Task: estimate the r2SCAN result for TlNiGaF6 (P312, #149).
Answer: lattice parameter a 5.210 angstrom and c 6.094 angstrom

Q: What does PBEsol give for Zn substituting for Al (next to 8 Al and 6 Cr) in Cr4Al3 (I4/mmm, #139) (1/15 substitution)?
A: The lattice parameter a is 2.952 angstrom, the c is 20.15 angstrom, the average distance from the dopant site to its 14 nearest neighbors is 2.763 angstrom and the volume change per atom is -0.122 %.